Calculated properties

1. Mg<sub>2</sub>VGaO<sub>5</sub> in #9: r2SCAN meta-GGA net moment 0.2 μB/atom
2. TiSi<sub>3</sub>O<sub>8</sub> in #65, biaxial ε<sub>∥</sub> = -2.4%, (100) plane: DFT-LDA calculated band gap 1.9 eV
3. TbTiFe<sub>11</sub> in #44: DFT (PBE) volume 13 Å³/atom
4. cubic perovskite BaTiO<sub>3</sub>: DFT (PBE) lowest optical phonon at the zone centre (negative if imaginary) -249.3 cm⁻¹
5. ordered Hf<sub>0.5</sub>Zr<sub>0.5</sub>N in #123: DFT (PBE) lowest optical phonon at the zone centre (negative if imaginary) 171.9 cm⁻¹
6. ordered AgGa<sub>0.5</sub>Al<sub>0.5</sub>O<sub>2</sub> in #7: PBE+D4 calculated band gap 0.5 eV
7. ScHO<sub>2</sub> in #36, external pressure of 4 GPa: rev-vdW-DF2 calculated smallest direct gap 4.410 eV
8. HfTa3O8 in P4/mmm: SevenNet-0 (machine-learned potential) shear modulus (Hill average) 74.62 GPa, Young's modulus (Hill average) 203.7 GPa
9. Mg<sub>2</sub>ZnO<sub>3</sub> in #164, biaxial ε<sub>∥</sub> = -0.75%, (0001) plane: GLLB-SC calculated band gap 5.7 eV
10. ScVC<sub>2</sub> in #166: DFT (PBE) density of states within about 0.2 eV of the Fermi level 0.219 states/eV per atom, mean Fermi velocity 4.064 10⁵ m/s
11. Ge<sub>2</sub>Bi<sub>2</sub>Te<sub>5</sub> in #8, biaxial ε<sub>∥</sub> = +1.6%, (001) plane: DFT (PBE) energy relative to the unstrained cell 3.706 meV/atom, mean in-plane stress, positive in tension 1.142 GPa
12. PtCu<sub>2</sub>Al<sub>3</sub> in #123, shear strain of +1.12% between the [001] and [100] directions: DFT (PBE) density of states within about 0.2 eV of the Fermi level 0.260 states/eV per atom